V5Ru3 (Cmmm) by r2SCAN => mean Bader basin volume V_Bader of V 10.2 Å^3, mean Bader basin volume V_Bader of Ru 18.3 Å^3
Sc2CuAl3 (P63/mmc) by r2SCAN => mean Bader basin volume V_Bader of Sc 12.4 Å^3, mean Bader basin volume V_Bader of Cu 22.4 Å^3, mean Bader basin volume V_Bader of Al 18.3 Å^3
GeP3 (R-3m) by r2SCAN => mean Bader basin volume V_Bader of Ge 16.5 Å^3, mean Bader basin volume V_Bader of P 18.7 Å^3
Co3PtTe8 (C2/m) by r2SCAN+rVV10 => mean Bader basin volume V_Bader of Co 12.3 Å^3, mean Bader basin volume V_Bader of Pt 20.6 Å^3, mean Bader basin volume V_Bader of Te 27.6 Å^3
Ti2Co3Ni3 (Pmmm) by r2SCAN => mean Bader basin volume V_Bader of Ti 8.8 Å^3, mean Bader basin volume V_Bader of Co 12.2 Å^3, mean Bader basin volume V_Bader of Ni 12.5 Å^3
Ta2NbC3 (Immm) by r2SCAN => mean Bader basin volume V_Bader of Ta 10.7 Å^3, mean Bader basin volume V_Bader of Nb 10.8 Å^3, mean Bader basin volume V_Bader of C 11.6 Å^3
C11H20N2O (P21) by r2SCAN+rVV10 => mean Bader basin volume V_Bader of C 7.6 Å^3, mean Bader basin volume V_Bader of H 6.6 Å^3, mean Bader basin volume V_Bader of O 16.6 Å^3, mean Bader basin volume V_Bader of N 11.0 Å^3
Ti2Ni2AlSb (I-42d) by r2SCAN => mean Bader basin volume V_Bader of Ti 11.0 Å^3, mean Bader basin volume V_Bader of Ni 20.8 Å^3, mean Bader basin volume V_Bader of Al 9.4 Å^3, mean Bader basin volume V_Bader of Sb 24.4 Å^3